crystal  symmetry  case  theory  remark  maximum PF/τ at room temperature [×10¹⁰ W/(m K² s)]  maximum PF/τ at 600 K [×10¹⁰ W/(m K² s)]  maximum PF/τ at 900 K [×10¹⁰ W/(m K² s)]
MgAs2  I4_122  hole carriers  HSE06 + SOC  -  6.9  23  38
BaSc2S4  Pnma  electrons  HSE06 + SOC  -  3.9  10  17
CsLaCdTe3  Cmcm  hole carriers  r2SCAN + SOC  -  5.7  14  20
Cs2Te3  Cmc2_1  hole carriers  r2SCAN + SOC  The undoped crystal's own electrons and holes change the coefficient by 10 μV/K or more up to 10¹⁸ per cm³ at 600 K and up to 10¹⁹ at 900 K, and the second set's often at heavier doping and lower temperature too. Those values, of which some even have their sign reversed, hang on the gap, and on giving electrons and holes the same relaxation time. r2SCAN usually makes a gap too narrow. HSE06 gives these bands a gap of 1.08 eV  16  18  18
Mg3In2S6  R3  hole carriers  r2SCAN + SOC  -  9.0  16  17
Li3NbO4 (lithium orthoniobate)  Pmn2_1  hole carriers  r2SCAN + SOC  The holes are so heavy that they may hop rather than move in bands, which the calculation assumes  17  23  24
SrRh2B2  Fddd  holes  HSE06 + SOC  -  2.1  11  20
MgBeSi2P4  I-4  hole carriers  r2SCAN + SOC  -  25  69  100
KCuZrS3  Cmcm  electron carriers  HSE06 + SOC  -  20  40  54
TiSi2O6  C2/c  hole carriers  r2SCAN + SOC  -  12  18  22
ZnO (zinc oxide)  F-43m  hole carriers  r2SCAN + SOC  The undoped crystal's own electrons and holes change the coefficient by 10 μV/K or more up to 10¹⁸ per cm³ at 900 K, and the second set's often at heavier doping and lower temperature too. Those values hang on the gap, and on giving electrons and holes the same relaxation time. r2SCAN usually makes a gap too narrow. HSE06 gives these bands a gap of 2.39 eV  21  54  86
U2SiO8·2H2O  Fddd  holes  HSE06 + SOC  -  6.8  12  14